1. fivefold-coordinated site on ScF3(100), reaction Sc* + 3 F* + 2 Zn(C2H5)2(g) → Sc vacancy + ScF(C2H5)2(g) + 2 ZnF(C2H5)(g) at a top Sc atom (originally bonded to 5 F), 1.62 nm² cell: HSE06-D3(BJ)//r2SCAN+rVV10 (remark: r2SCAN+rVV10 missed its lab check on which materials etch; includes a rearrangement of the surface; the vacancy's form may be peculiar to r2SCAN+rVV10) energy change of the overall reaction per etched atom 8.50 eV
2. amorphous In-Ga oxide (In:Ga = 1:2), In atom (bonded to 5 O at 2.10 to 2.26 Å), defect-free, quenched sample 6: r2SCAN with semicore states (remark: such values missed their lab check, which had only other elements; a learned potential made the glass; the sign means little, as η is near 1) ¹¹⁵In C_Q -240 MHz